Ru_5 cluster on a 1T-HfS2 monolayer, unreacted with the surface by rev-vdW-DF2 (remark: the same calculation in r2SCAN+rVV10 missed its lab check; a larger cell may hold a lower, longer shape; rests on an intact structure that is metastable against reacting with the surface) => energy of the heaped or upright form less the flat-lying form 1.63 eV
Rh_4 cluster on a 1T-SnS2 monolayer, unreacted with the surface by r2SCAN+rVV10 (remark: this method missed its lab check; rests on an intact structure that is metastable against reacting with the surface; the flat form isn't level) => energy of the heaped or upright form less the flat-lying form 1.33 eV
clean α-MoO3(010) surface with an adsorbed Rh_6 cluster, unreacted with the surface by HSE06+D3(BJ)//r2SCAN+rVV10 (remark: the same calculation in r2SCAN+rVV10 missed its lab check; an atom lies within the surface; the program warned about an electronic state) => energy of the heaped or upright form less the flat-lying form -0.49 eV
4-atom Cu cluster on α-cristobalite SiO2(101) with 4.9 Cl per 100 Å², unreacted with the surface by HSE06+D3(BJ)//r2SCAN+rVV10 (remark: the same calculation in r2SCAN+rVV10 missed its lab check; rests on an intact structure that is metastable against reacting with the surface; the flat form isn't level) => energy of the heaped or upright form less the flat-lying form 0.17 eV
Co_6 cluster on uncovered β-Si3N4(0001), unreacted with the surface by GGA-PBEsol (remark: the same calculation in r2SCAN+rVV10 missed its lab check; an atom lies within the surface; the surface is metastable, as it has a lower form) => energy of the heaped or upright form less the flat-lying form 0.85 eV
iridium cluster containing 3 atoms, supported on cobalt(0001), unreacted with the surface by RPBE (remark: the same calculation in r2SCAN+rVV10 missed its lab check; the heaped form may be barely stable, or a saddle) => energy of the heaped or upright form less the flat-lying form 1.58 eV
copper cluster containing 5 atoms, supported on tantalum(110), unreacted with the surface by r2SCAN+rVV10 (remark: this method missed its lab check) => energy of the heaped or upright form less the flat-lying form 1.02 eV
Pt_2 on one layer of hexagonal BN (h-BN), unreacted with the surface by r2SCAN+rVV10 (remark: this method missed its lab check) => energy of the heaped or upright form less the flat-lying form -0.43 eV
Mg4 cluster adsorbed on monolayer WSe2, unreacted with the surface by rev-vdW-DF2 (remark: the same calculation in r2SCAN+rVV10 missed its lab check) => energy of the heaped or upright form less the flat-lying form 0.08 eV
In5 on S-deficient monolayer MoS2 (freestanding, one S vacancy per 16 top S sites), unreacted with the surface by rev-vdW-DF2 (remark: the same calculation in r2SCAN+rVV10 missed its lab check; the flat form isn't level) => energy of the heaped or upright form less the flat-lying form 0.04 eV
3-atom Sb cluster on TiN(111) capped by 1 ML NH occupying the N sites of the following layer, unreacted with the surface by RPBE (remark: the same calculation in r2SCAN+rVV10 missed its lab check; an idealized termination) => energy of the heaped or upright form less the flat-lying form 0.05 eV
gold cluster containing 2 atoms, supported on platinum(111), unreacted with the surface by GGA-PBEsol (remark: the same calculation in r2SCAN+rVV10 missed its lab check) => energy of the heaped or upright form less the flat-lying form 1.44 eV
adsorbed Mo cluster of 2 atoms on fluorinated alpha-Al2O3 (0001) having 15.3 F/nm² in bridging positions, unreacted with the surface by rev-vdW-DF2 (remark: the same calculation in r2SCAN+rVV10 missed its lab check) => energy of the heaped or upright form less the flat-lying form 0.01 eV
Al_6 cluster on the clean m-HfO2(-111) surface, unreacted with the surface by GGA-PBEsol (remark: the same calculation in r2SCAN+rVV10 missed its lab check; the flat form isn't level) => energy of the heaped or upright form less the flat-lying form -0.43 eV
indium cluster containing 6 atoms, supported on molybdenum(110), unreacted with the surface by RPBE (remark: the same calculation in r2SCAN+rVV10 missed its lab check; a larger cell may hold a lower, longer shape) => energy of the heaped or upright form less the flat-lying form 0.79 eV
adsorbed antimony cluster of 4 atoms on clean distorted cubic TaN(100), unreacted with the surface by r2SCAN+rVV10 (remark: this method missed its lab check; the slab's magnetism may be an artefact; a soft, vacancy-free slab, unlike the real crystal) => energy of the heaped or upright form less the flat-lying form 0.97 eV
Au_5/W2N(001), tetragonal β-Mo2N prototype, unterminated, unreacted with the surface by RPBE (remark: the same calculation in r2SCAN+rVV10 missed its lab check; the surface is metastable, as it has a lower form) => energy of the heaped or upright form less the flat-lying form 1.29 eV
a 6-atom Cu cluster on bare RuO2(110), unreacted with the surface by r2SCAN+rVV10 (remark: this method missed its lab check; the slab's magnetism may be an artefact) => energy of the heaped or upright form less the flat-lying form 0.23 eV
Ni2 cluster adsorbed on monolayer WS2, unreacted with the surface by rev-vdW-DF2 (remark: the same calculation in r2SCAN+rVV10 missed its lab check) => energy of the heaped or upright form less the flat-lying form 1.68 eV
a 4-atom Sn cluster on Ti(0001), unreacted with the surface by RPBE (remark: the same calculation in r2SCAN+rVV10 missed its lab check; the slab's magnetism may be an artefact) => energy of the heaped or upright form less the flat-lying form 0.57 eV
Rh4 cluster adsorbed on monolayer MoTe2, unreacted with the surface by rev-vdW-DF2 (remark: the same calculation in r2SCAN+rVV10 missed its lab check; the flat form isn't level) => energy of the heaped or upright form less the flat-lying form 0.00 eV
tungsten cluster containing 4 atoms, supported on copper(100), unreacted with the surface by r2SCAN+rVV10 (remark: this method missed its lab check) => energy of the heaped or upright form less the flat-lying form 1.62 eV
palladium cluster containing 4 atoms, supported on tungsten(110), unreacted with the surface by GGA-PBEsol (remark: the same calculation in r2SCAN+rVV10 missed its lab check) => energy of the heaped or upright form less the flat-lying form 2.17 eV
cluster of 4 Al atoms on a 4H-SiC(0001) surface whose top-layer Si atoms are each terminated by a single H, unreacted with the surface by r2SCAN+rVV10 (remark: this method missed its lab check; a larger cell may hold a lower, longer shape) => energy of the heaped or upright form less the flat-lying form 0.12 eV
Cu3 cluster adsorbed on clean TiC(100), unreacted with the surface by GGA-PBEsol (remark: the same calculation in r2SCAN+rVV10 missed its lab check) => energy of the heaped or upright form less the flat-lying form 0.41 eV
copper cluster containing 3 atoms, supported on iridium(111), unreacted with the surface by r2SCAN+rVV10 (remark: this method missed its lab check) => energy of the heaped or upright form less the flat-lying form 1.54 eV
adsorbed Cu6 cluster on Si0.5Ge0.5(100)-(2×1) with the dangling bond of each surface dimer atom saturated by one H, unreacted with the surface by r2SCAN+rVV10 (remark: this method missed its lab check; a larger cell may hold a lower, longer shape; rests on an intact structure that is metastable against reacting with the surface; the flat form isn't level) => energy of the heaped or upright form less the flat-lying form -0.23 eV
Ir_6 cluster on uncovered β-Mo2N(001), unreacted with the surface by GGA-PBEsol (remark: the same calculation in r2SCAN+rVV10 missed its lab check; rests on an intact structure that is metastable against reacting with the surface; the flat form isn't level) => energy of the heaped or upright form less the flat-lying form 0.36 eV
a 3-atom Au cluster on Ag(111), unreacted with the surface by r2SCAN+rVV10 (remark: this method missed its lab check) => energy of the heaped or upright form less the flat-lying form 0.88 eV
a 5-atom Co cluster on monolayer 1T-PtSe2, unreacted with the surface by GGA-PBEsol (remark: the same calculation in r2SCAN+rVV10 missed its lab check; rests on an intact structure that is metastable against reacting with the surface; the program warned about an electronic state; the flat form isn't level) => energy of the heaped or upright form less the flat-lying form 0.15 eV
Pt4 cluster adsorbed on clean TaC(100), unreacted with the surface by r2SCAN+rVV10 (remark: this method missed its lab check) => energy of the heaped or upright form less the flat-lying form 0.03 eV
a 4-atom Au cluster on Ru(0001), with a quarter layer of O in hcp hollows (2×2), unreacted with the surface by GGA-PBEsol (remark: the same calculation in r2SCAN+rVV10 missed its lab check; a larger cell may hold a lower, longer shape) => energy of the heaped or upright form less the flat-lying form 0.21 eV